Calculations on the point defect As_Si in ThCo₂Si₂ [I4/mmm] (substituted fraction x = 1/10) with GGA-PBEsol (remark: doubtful: the average over energy may be far from the value at the Fermi level itself, and can even change the other way) yield a spin polarisation of the electronic states near the Fermi level of 15.18 %.